{"compound": "VHf4C5", "space_group": "R-3m, #166", "system": "neutral C vacancy (Vac_C) (site 1 of 3), 30-atom cell, from the pure elements", "method": "MACE-MPA-0 (machine-learned potential)", "ΔEf [eV]": 1.30}